First-principles data

A surface Ru atom (bonded to 9 Ru, and to C of the adsorbate; 1.2 Å below the adsorbate-free surface's top heavy atom) beside reacted ZnMe2 (split into CH3Zn (on Ru) and CH3 (on Ru)) on Ru(0001), with a quarter layer of O in hcp hollows (2×2) (coverage 0.99 per nm²) was studied in r2SCAN on r2SCAN+rVV10 geometries (remark: other products may be lower), where its net Bader charge of the ruthenium atom in the ground state equals 0.14 e and its atoms-in-molecules (AIM) charge on Ru with the core vacancy present and its charge counted equals -0.20 e.